When CsKSr2STe2 [Cm, #8] is calculated with BEEF-vdW (remark: doubtful: the cell and its end members may not have kept one structure), the energy of mixing from Cs2Sr2STe2 and K2Sr2STe2 in the C2/m structure is 18.02 meV/atom.